Simulation summary

formula  system  method  remark  O 1s binding energy (referenced to the Fermi level, calibrated to one measured line) [eV]
Ru(0001)-(2×2) with 0.25 ML of O in hcp sites  surface O atom (bonded to Ru, and to C of the adsorbate; 1.0 Å above the adsorbate-free surface's top heavy atom) beside intact adsorbed 1,3-dimethylimidazol-2-ylidene, coverage 0.99 per nm²  RPBE ΔSCF on r2SCAN+rVV10 geometries  its lab check passed, but had no case like this; a bond of the surface opens  531.47